Simulation summary

NaMg5CdInO8 (No. 71), carriers: electrons, per-atom: 0.05
functional: r2SCAN
anisotropic Tc at a doping of 0.05 electrons per atom (r2SCAN): 15.7 K
EPC constant λ at an n-type doping level of 0.05 electrons/atom (r2SCAN): 0.97
logarithmic average phonon frequency ω_log at a doping of 0.05 electrons per atom in r2SCAN: 20.1 meV